First-principles data

At the DFT (r2SCAN) level, CuTiGe (P63mc) shows a density of states within about 0.4 eV of the Fermi level of 0.470 states/eV per atom.
At the DFT (PBEsol) level, the (10-10) face of hexagonal Zr<sub>3</sub>Co<sub>2</sub>Cu<sub>3</sub> (P-62m) (5.7-Å-thick slab) shows a density of states within about 0.2 eV of the Fermi level of 0.864 states/eV per atom.